formula	space group	method	remark	CuHg$_{2}$BS$_{4}$–CuZn$_{2}$BS$_{4}$ mixing energy (I-4 endmembers as reference) [meV/atom]
BCuHgS$_{4}$Zn	I-4, #82	LDA	doubtful: the cell and its end members may not have kept one structure	-11.96